Q: What does RPA@r2SCAN give for Hf2SnO6 in No. 162?
A: The formation energy is -3.00 eV per atom.

Task: estimate the HSE06 result for Ca2Co3Cu in No. 166.
Answer: formation energy -0.04 eV per atom